Computed values

formula	case	method	remark	result
a-In–Ga–Zn–O with cation ratio In:Ga:Zn = 2:3:1	O atom (bonded to 1 In and 2 Ga; 2.21 Å from the defect) at an O vacancy (charge +2; the missing O was bonded to 1 In and 2 Ga; nearest metals Ga at 1.9 Å, Ga at 2.3 Å, In at 2.5 Å, In at 3.0 Å and Ga at 3.2 Å)	HSE06 on r2SCAN geometries	such values missed their lab check; a learned potential made the glass	NQCC C_Q for ¹⁷O 5.70 MHz
amorphous Ga-Zn-O with Ga:Zn = 1:2	O atom (bonded to 1 Ga and 3 Zn; 3.34 Å from the defect) at interstitial H (charge -1; as a hydroxyl; nearest metals Zn at 2.2 Å, Zn at 2.4 Å, Zn at 2.4 Å, Zn at 2.5 Å and Zn at 2.6 Å)	HSE06 on r2SCAN geometries	such values missed their lab check; a learned potential made the glass; metals trap two of the electrons, and in HSE06 such forms are almost never as stable as charge +1; includes a lasting rearrangement of the glass	NQCC C_Q for ¹⁷O -2.64 MHz
amorphous In-Ga-Zn oxide (In:Ga:Zn = 3:2:1)	O atom (bonded to 3 In and 1 Ga; 3.97 Å from the defect) at interstitial H (charge -1; as a hydroxyl; nearest metals Ga at 2.3 Å, Zn at 2.6 Å, In at 2.7 Å, Ga at 2.7 Å and Ga at 3.0 Å)	HSE06 on r2SCAN geometries	such values missed their lab check; a learned potential made the glass; it may ionize in a larger cell; metals trap two of the electrons, and in HSE06 such forms are almost never as stable as charge +1	NQCC C_Q for ¹⁷O 2.94 MHz
amorphous In-Zn-O with In:Zn = 1:5	O atom (bonded to 1 In and 3 Zn; 2.66 Å from the defect) at an O vacancy with one H 2.6 Å away (charge +1; as H on metal; the missing O was bonded to 1 In and 3 Zn; the metals nearest to the vacant site are Zn at 2.4 Å, Zn at 2.6 Å, Zn at 2.7 Å, In at 2.9 Å and Zn at 3.1 Å)	LAK on r2SCAN geometries	such values missed their lab check; a learned potential made the glass; includes a lasting rearrangement of the glass	NQCC C_Q for ¹⁷O 1.57 MHz
amorphous In-Zn-O with In:Zn = 1:2	O atom (bonded to 4 Zn; 3.27 Å from the defect) at interstitial H (charge -1; as a hydroxyl; nearest metals Zn at 2.4 Å, Zn at 2.5 Å, Zn at 2.5 Å, Zn at 2.5 Å and In at 3.1 Å)	LAK on r2SCAN geometries	such values missed their lab check; a learned potential made the glass; it may ionize in a larger cell; metals trap two of the electrons, and in HSE06 such forms are almost never as stable as charge +1; includes a lasting rearrangement of the glass	NQCC C_Q for ¹⁷O -2.05 MHz
amorphous Ga-Zn oxide (Ga:Zn = 2:1)	O atom (bonded to 2 Ga and 1 Zn; 2.63 Å from the defect) at an O vacancy (charge +2; the missing O was bonded to 2 Ga and 1 Zn; nearest metals Ga at 1.9 Å, Ga at 2.1 Å, Zn at 2.5 Å, Ga at 3.4 Å and Ga at 3.5 Å)	HSE06 on r2SCAN geometries	such values missed their lab check; a learned potential made the glass	NQCC C_Q for ¹⁷O 5.19 MHz
amorphous In-Zn-O with In:Zn = 2:1	O atom (bonded to 2 In and 2 Zn; 3.50 Å from the defect) at an O vacancy holding two H (charge +2; as one H on metal and a hydroxyl; the missing O was bonded to 1 In and 2 Zn; nearest metals Zn at 1.7 Å, In at 2.1 Å, Zn at 2.5 Å, In at 3.4 Å and In at 3.5 Å)	r²SCAN	such values missed their lab check; a learned potential made the glass	NQCC C_Q for ¹⁷O -3.13 MHz; asymmetry parameter η of the electric field gradient tensor 0.56
amorphous In-Ga oxide (In:Ga = 1:1)	O atom (bonded to 3 In; 3.76 Å from the defect) at interstitial H (charge -1; as a hydroxyl; nearest metals Ga at 2.3 Å, Ga at 2.6 Å, In at 2.6 Å, Ga at 2.6 Å and In at 2.7 Å)	LAK on r2SCAN geometries	such values missed their lab check; a learned potential made the glass; metals trap two of the electrons, and in HSE06 such forms are almost never as stable as charge +1; includes a lasting rearrangement of the glass	NQCC C_Q for ¹⁷O 4.49 MHz
amorphous Ga-Zn oxide (Ga:Zn = 1:5)	O atom (bonded to 3 Ga; 2.80 Å from the defect) at an O vacancy holding two H (charge +2; as one H on metal and a hydroxyl; the missing O was bonded to 2 Ga and 1 Zn; nearest metals Ga at 1.7 Å, Zn at 2.0 Å, Ga at 2.9 Å, Zn at 3.0 Å and Ga at 3.3 Å)	HSE06 on r2SCAN geometries	such values missed their lab check; a learned potential made the glass	NQCC C_Q for ¹⁷O 5.32 MHz
amorphous In-Ga oxide (In:Ga = 1:5)	O atom (bonded to 3 Ga; 3.04 Å from the defect) at an O vacancy holding one H (charge -1; as H on metal; the missing O was bonded to 1 In and 2 Ga; nearest metals Ga at 1.6 Å, In at 1.7 Å, Ga at 2.2 Å, Ga at 3.3 Å and In at 3.4 Å)	r²SCAN	such values missed their lab check; a learned potential made the glass; metals trap two of the electrons, and in HSE06 such forms are almost never as stable as charge +1; includes a lasting rearrangement of the glass	NQCC C_Q for ¹⁷O 5.38 MHz; asymmetry parameter η of the electric field gradient tensor 0.86
amorphous Ga-Zn-O with Ga:Zn = 5:1	O atom (bonded to 2 Ga and 1 Zn at 1.87 to 1.96 Å), defect-free, quenched sample 5	HSE06 on r2SCAN geometries	such values missed their lab check; a learned potential made the glass; the sign means little, as η is near 1	NQCC C_Q for ¹⁷O -3.81 MHz
amorphous In-Ga-O with In:Ga = 1:2	O atom (bonded to 1 In and 2 Ga; 3.99 Å from the defect) (the higher in coupling of 2 such) at an O vacancy holding two H (charge 0; as two H on metals; the missing O was bonded to 3 Ga; nearest metals Ga at 1.9 Å, Ga at 2.3 Å, Ga at 2.4 Å, Ga at 2.9 Å and Ga at 3.0 Å)	HSE06 on r2SCAN geometries	such values missed their lab check; a learned potential made the glass	NQCC C_Q for ¹⁷O 6.04 MHz
a-In–Ga–Zn–O with cation ratio In:Ga:Zn = 1:3:6	O atom (bonded to 4 Zn; 2.66 Å from the defect) at interstitial H (charge -1; as H on metal; nearest metals Zn at 1.7 Å, Ga at 1.7 Å, Zn at 2.5 Å, Zn at 2.9 Å and Zn at 3.1 Å)	LAK on r2SCAN geometries	such values missed their lab check; a learned potential made the glass; usually not the lowest form at this charge; the sign means little, as η is near 1	NQCC C_Q for ¹⁷O -2.75 MHz
a-In–Ga–Zn–O with cation ratio In:Ga:Zn = 3:1:1	O atom (bonded to 2 In and 2 Zn at 1.94 to 2.45 Å), defect-free, quenched sample 6	r²SCAN	such values missed their lab check; a learned potential made the glass; the sign means little, as η is near 1	NQCC C_Q for ¹⁷O -3.68 MHz; asymmetry parameter η of the electric field gradient tensor 0.92
non-crystalline In<sub>2</sub>O<sub>3</sub>	O atom (bonded to 4 In at 2.14 to 2.41 Å), defect-free, quenched sample 6	HSE06 on r2SCAN geometries	such values missed their lab check; a learned potential made the glass	NQCC C_Q for ¹⁷O -4.13 MHz
a-In–Ga–Zn–O with cation ratio In:Ga:Zn = 1:1:2	O atom (bonded to 1 In, 1 Ga and 2 Zn; 3.60 Å from the defect) at an O vacancy holding one H (charge -1; as H on metal; the missing O was bonded to 1 In and 3 Zn; nearest metals Zn at 1.7 Å, In at 1.8 Å, Zn at 2.2 Å, Zn at 2.5 Å and Zn at 3.5 Å)	LAK on r2SCAN geometries	such values missed their lab check; a learned potential made the glass; it may ionize in a larger cell; metals trap two of the electrons, and in HSE06 such forms are almost never as stable as charge +1	NQCC C_Q for ¹⁷O -1.95 MHz
amorphous Ga-Zn-O with Ga:Zn = 1:1	O atom (neighbours Ga at 1.83 Å (which has 4 O), Ga at 1.87 Å (4 O), Zn at 1.93 Å (3 O); 2.88 Å from the defect) at an O vacancy holding two H (charge 0; as two H on metals; the missing O was bonded to 2 Ga and 1 Zn; nearest metals Ga at 1.8 Å, Ga at 2.1 Å, Zn at 2.1 Å, Ga at 3.5 Å and Zn at 3.7 Å)	r²SCAN	such values missed their lab check; a learned potential made the glass	NQCC C_Q for ¹⁷O 5.36 MHz; asymmetry parameter η of the electric field gradient tensor 0.14
a-In–Ga–Zn–O with cation ratio In:Ga:Zn = 1:4:1	O atom (bonded to 3 Ga at 1.87 to 2.09 Å), defect-free, quenched sample 4	r²SCAN	such values missed their lab check; a learned potential made the glass	NQCC C_Q for ¹⁷O 5.10 MHz; asymmetry parameter η of the electric field gradient tensor 0.51
amorphous Ga2O3	O atom (bonded to 4 Ga; 2.93 Å from the defect) at interstitial H (charge -1; as a hydroxyl; nearest metals Ga at 2.4 Å, Ga at 2.6 Å, Ga at 2.8 Å, Ga at 2.8 Å and Ga at 2.9 Å)	LAK on r2SCAN geometries	such values missed their lab check; a learned potential made the glass; metals trap two of the electrons; the sign means little, as η is near 1	NQCC C_Q for ¹⁷O 1.93 MHz
amorphous In-Ga oxide (In:Ga = 2:1)	O atom (bonded to 3 In and 1 Ga; to 2 In and 1 Ga without the defect; 3.01 Å from the defect) at interstitial H (charge +1; as a hydroxyl; nearest metals Ga at 2.5 Å, In at 2.7 Å, In at 2.8 Å, Ga at 3.1 Å and In at 3.1 Å)	HSE06 on r2SCAN geometries	such values missed their lab check; a learned potential made the glass; includes a lasting rearrangement of the glass	NQCC C_Q for ¹⁷O 2.76 MHz
amorphous In-Zn oxide (In:Zn = 5:1)	O atom (bonded to 4 In; 3.94 Å from the defect) at an O vacancy with one H 2.3 Å away (charge -1; as H on metal; the missing O was bonded to 1 In and 2 Zn; the metals nearest to the vacant site are Zn at 1.5 Å, Zn at 1.6 Å, In at 1.8 Å, In at 3.0 Å and In at 3.7 Å)	LAK on r2SCAN geometries	such values missed their lab check; a learned potential made the glass; it may ionize in a larger cell; metals trap two of the electrons, and in HSE06 such forms are almost never as stable as charge +1	NQCC C_Q for ¹⁷O 1.82 MHz
a-In–Ga–Zn–O with cation ratio In:Ga:Zn = 2:1:3	O atom (bonded to 3 In and 1 Ga; 3.48 Å from the defect) at an O vacancy (charge 0; the missing O was bonded to 2 In and 1 Zn; nearest metals In at 2.0 Å, Zn at 2.3 Å, In at 2.6 Å, Zn at 2.6 Å and In at 3.0 Å)	LAK on r2SCAN geometries	such values missed their lab check; a learned potential made the glass; it may ionize in a larger cell	NQCC C_Q for ¹⁷O 1.96 MHz
amorphous In-Zn-O with In:Zn = 1:1	O atom (bonded to 3 In and 1 Zn; 3.94 Å from the defect) at an O vacancy holding one H (charge -1; as H on metal; the missing O was bonded to 1 In and 2 Zn; nearest metals Zn at 1.7 Å, Zn at 1.9 Å, In at 2.1 Å, Zn at 3.3 Å and Zn at 3.5 Å)	HSE06 on r2SCAN geometries	such values missed their lab check; a learned potential made the glass; it may ionize in a larger cell; metals trap two of the electrons, and in HSE06 such forms are almost never as stable as charge +1	NQCC C_Q for ¹⁷O 1.50 MHz
a-In–Ga–Zn–O with cation ratio In:Ga:Zn = 3:1:2	O atom (bonded to 3 In and 1 Zn; 3.87 Å from the defect) at an O vacancy holding one H (charge +1; as H on metal; the missing O was bonded to 1 In and 2 Zn; nearest metals Zn at 1.9 Å, Zn at 2.0 Å, In at 2.1 Å, In at 3.3 Å and Ga at 3.4 Å)	HSE06 on r2SCAN geometries	such values missed their lab check; a learned potential made the glass	NQCC C_Q for ¹⁷O -3.03 MHz
a-In–Ga–Zn–O with cation ratio In:Ga:Zn = 2:1:2	O atom (bonded to 1 Ga and 3 Zn; 3.04 Å from the defect) at an O vacancy holding two H (charge 0; as two H on metals; the missing O was bonded to 1 In, 1 Ga and 1 Zn; nearest metals Ga at 1.7 Å, Zn at 2.1 Å, In at 2.2 Å, Zn at 3.4 Å and Ga at 3.5 Å)	r²SCAN	such values missed their lab check; a learned potential made the glass	NQCC C_Q for ¹⁷O 2.95 MHz; asymmetry parameter η of the electric field gradient tensor 0.72
a-In–Ga–Zn–O with cation ratio In:Ga:Zn = 1:1:4	O atom (bonded to 1 In, 1 Ga and 2 Zn; 2.95 Å from the defect) at an O vacancy holding one H (charge +1; as H on metal; the missing O was bonded to 1 In, 1 Ga and 2 Zn; nearest metals Ga at 1.8 Å, Zn at 2.0 Å, In at 2.5 Å, Zn at 2.6 Å and Ga at 3.2 Å)	r²SCAN	such values missed their lab check; a learned potential made the glass	NQCC C_Q for ¹⁷O -2.58 MHz; asymmetry parameter η of the electric field gradient tensor 0.57
a-In–Ga–Zn–O with cation ratio In:Ga:Zn = 1:3:2	O atom (bonded to 1 Ga and 2 Zn; 2.94 Å from the defect) at an O vacancy (charge +2; the missing O was bonded to 1 In, 1 Ga and 2 Zn; nearest metals Ga at 2.0 Å, Zn at 2.1 Å, Zn at 2.5 Å, In at 2.7 Å and Ga at 3.5 Å)	HSE06 on r2SCAN geometries	such values missed their lab check; a learned potential made the glass; includes a lasting rearrangement of the glass	NQCC C_Q for ¹⁷O 4.44 MHz